Simulation summary

[r2SCAN+U] Fe(PO4)F (C2/c): states at the Fermi level = 0.25 per eV per atom
[DFT (r2SCAN)] Sc6RuAl (I4/mmm): states at the Fermi level = 0.50 per eV per atom
[DFT (r2SCAN)] CaGa (I4/mmm): states at the Fermi level = 0.49 per eV per atom
[DFT (r2SCAN)] Ca6Ga5Al (Cmmm): states at the Fermi level = 0.43 per eV per atom
[DFT (r2SCAN)] La11Fe4Ge6 (C2/m): states at the Fermi level = 0.43 per eV per atom
[DFT (r2SCAN)] Rh2AuBe3 (P4/mmm): states at the Fermi level = 0.19 per eV per atom
[DFT (r2SCAN)] VRh4Al5 (P4/mmm): states at the Fermi level = 0.32 per eV per atom
[DFT (r2SCAN)] CaRh3Zn2 (P6/mmm): states at the Fermi level = 0.83 per eV per atom
[DFT (r2SCAN)] Mn3ZnC (Pm-3m): states at the Fermi level = 0.38 per eV per atom
[DFT (r2SCAN)] K2Ag2Au (Immm): states at the Fermi level = 0.23 per eV per atom
[DFT (r2SCAN)] Ga (Cmcm): states at the Fermi level = 0.31 per eV per atom
[DFT (r2SCAN)] Zr2Co12B7 (P-6): states at the Fermi level = 0.43 per eV per atom